compound	case	theory	remark	result
O vacancy in a stack of monoclinic HfO2(001) sandwiched between Ti3AlC(001) electrodes	in the m-HfO2 dielectric, 8.7 Å from the terminating plane of the electrode at interface 1, first shell of 3 Hf, density per area 7.5×10¹³ cm⁻²	r²SCAN	one site in one model	charge state at the electrode's Fermi level 0.00 e; number of Bader electrons that the electrode gains from the defect 0.01; shortest distance across the vacancy, Hf-Hf 3.33 Å
oxygen vacancy in TiN(001)/m-HfO2(010)/TiN(001) stack (+7.5 O/nm²)	in the m-HfO2 dielectric, 6.7 Å from the terminating plane of the electrode at interface 2, first shell of 3 Hf, density per area 9.4×10¹³ cm⁻²	HSE	one site in one model	charge state at the electrode's Fermi level 2 e; number of Bader electrons that the electrode gains from the defect 0.76; shortest distance across the vacancy, Hf-Hf 3.68 Å
interstitial H in a stack of monoclinic HfO2(010) between W(110) electrodes	10.2 Å from the electrode's outer plane at interface 2, in the monoclinic HfO2, 9.4×10¹³ per cm²	HSE	one site in one model	charge state at the electrode's Fermi level 1 e; number of Bader electrons that the electrode gains from the defect 0.26; length of the H atom's shortest bond, to O 0.970 Å; Bader charge of the H atom 0.59 e
Al on Hf's site in a stack of monoclinic HfO2(010) between Mo(110) electrodes with 5.6 more O per nm²	8.0 Å from the electrode's outer plane at interface 1, in the monoclinic HfO2, at a site bonded to 7 O, 9.4×10¹³ per cm²	r²SCAN	one site in one model	charge state at the electrode's Fermi level -1 e; number of Bader electrons that the electrode gains from the defect -0.36; Bader charge of the Al atom 2.60 e; length of the Al atom's shortest bond, to O 1.85 Å
an O vacancy in a stack of orthorhombic Hf0.5Zr0.5O2 between TiN(111) electrodes with 5.6 more O per nm²	6.7 Å from the electrode's outer plane at interface 2, in the orthorhombic Hf0.5Zr0.5O2, at a site bonded to 2 Hf + 2 Zr, 6.3×10¹³ per cm²	HSE	one site in one model; includes a false magnetism of the electrode	charge state at the electrode's Fermi level 0.00 e; number of Bader electrons that the electrode gains from the defect 0.01; shortest distance across the vacancy, Hf-Zr 3.37 Å
N on O's site in a stack of orthorhombic Hf0.5Zr0.5O2 between W(001) electrodes with 6.0 more O per nm²	sheet concentration of 7.5×10¹³ cm⁻² in orthorhombic-phase Hf0.5Zr0.5O2, 9.1 Å from the electrode's outer atomic plane at interface 2, site with bonds to 2 Hf and 1 Zr	HSE	one site in one model	charge state at the electrode's Fermi level -1 e; number of Bader electrons that the electrode gains from the defect -0.43; length of the N atom's shortest bond, to Zr 2.03 Å; Bader charge of the N atom -1.74 e
an O vacancy in a stack of monoclinic ZrO2(010) between TiN(001) electrodes	4.6 Å from the electrode's outer plane at interface 1, in the monoclinic ZrO2, at a site bonded to 3 Zr, 9.2×10¹³ per cm²	HSE	one site in one model; includes another atom's leaving its site	charge state at the electrode's Fermi level 2 e; number of Bader electrons that the electrode gains from the defect 0.78; shortest distance across the vacancy, Zr-Zr 4.52 Å
La on Si's site in a stack of amorphous SiO2 between Ru(0001) electrodes with 1.1 more O per nm²	within the amorphous SiO2 layer, d = 9.6 Å from the electrode's outermost plane, interface 1, 4 O neighbours, 10.5×10¹³ cm^-2	HSE	one site in one model; includes a false magnetism of the electrode	charge state at the electrode's Fermi level -1 e; number of Bader electrons that the electrode gains from the defect -0.55; length of the La atom's shortest bond, to O 2.15 Å; Bader charge of the La atom 2.21 e